Computed values

HSE06 hybrid DFT gives a Ge atom (bonded to 4 O at 1.75 to 1.78 Å; 4.8 Å into the amorphous GeO2 from the interface) in a stack of GeO2-on-germanium system with (001) substrate orientation (remark: one small model of the interface) a Ge IAO charge (ground state) of 1.65 e. r2SCAN+rVV10//rev-vdW-DF2 gives the reaction Rh(EtCp)(chd)* → Rh(chd)* + (EtCp)* on Rh(100) (chd: 1,3-cyclohexadiene) (remark: this method puts whole depositions too far uphill) a reaction energy relative to isolated adsorbed species, without coadsorbate interactions of -3.12 eV. PBEsol (partly with r2SCAN force constants) + T-matrix and Boltzmann transport gives an interstitial oxygen atom (O_i) in wurtzite indium nitride in P63mc (q = +1, spin 1/2, defects at 1×10²⁶ m⁻³, phonon-electron scattering omitted, mean over crystal directions) (remark: the same calculation in r2SCAN missed its lab check on dopants that give free carriers; the defect's scattering is probably a little low; leaves out scattering by the defect's spin or reorientation; from a small supercell, whose images affect the defect strongly; the host's gap nearly or wholly closes in this functional; rough, as an atom is too loosely held to be harmonic) a lattice thermal conductivity κL at 200 K of 67.3 W/(m K), a lattice thermal conductivity κL at 400 K of 39.1 W/(m K) and a lattice thermal conductivity κL at 600 K of 27.9 W/(m K). RPBE predicts that Zn5 cluster on Ir(111) (lowest-energy structure found, unreacted with the surface) (remark: the same calculation in r2SCAN+rVV10 missed its lab check) has an energy per atom to break the cluster up completely into isolated adatoms on the surface of 0.08 eV, a formation energy per atom relative to the bulk metal of -0.51 eV, a cluster binding energy per atom with respect to atoms in vacuum (> 0 if bound) of 1.25 eV and a binding energy relative to separate adsorbed clusters of 3 and 2 atoms (positive if bound) of 0.22 eV. PW6B95-D3(BJ)//ωB97X-D3(BJ) gives the reactant complex of the gas-phase protolysis SiH(N(CH3)2)(OH)2 + H2O → Si(N(CH3)2)(OH)3 + H2 (in the singlet electronic state) (remark: not checked against measurements) an enthalpy change from the free reactants at 298 K of -27.0 kJ mol⁻¹. LAK on r2SCAN geometries gives an O atom (bonded to 3 Ga; to 4 Ga without the defect; 2.88 Å from the defect) at interstitial H (charge -1; as H on metal; nearest metals Ga at 1.5 Å, Ga at 2.5 Å, Ga at 2.8 Å, Ga at 3.2 Å and Ga at 3.4 Å) in amorphous-phase Ga2O3 (remark: such values missed their lab check; a learned potential made the glass; usually not the lowest form at this charge) a C_Q (e²qQ/h) of ¹⁷O of 4.56 MHz. DD-PBE0 on HSE06 geometries gives substitutional nickel on the titanium site (Ni_Ti) in anatase (titanium dioxide) (charge -1, spin 1/2, about D2d symmetry, nucleus: Ni with 6 O at 1.85 to 1.99 Å, part of the defect and with the most spin) a spin-up minus spin-down electron count in the atom's Voronoi cell of 0.870 electrons. r2SCAN-D4/SMD//B3LYP-D4 gives the aqueous oxidation of the Ge-H bond of GeH(SiH3)2-H (a cluster model of SiGe) by H2O2 with HF (3 further explicit waters, etchant at 1 mol/L, its parts already together, one-step oxidation) (remark: this method missed its lab check; B3LYP-D4 and ωB97M-V disagree, so the saddle may be misplaced; ωB97M-V's barriers for Ge and SiGe are far above those from measured etch rates) a ΔG‡ at 25 °C (maximum rise in G from the reactants or any prior minimum) of 80.9 kJ mol⁻¹ and a log10 k (Eyring, per bond, k in s⁻¹, 25 °C, 1 M preassociated etchant) of -1.4.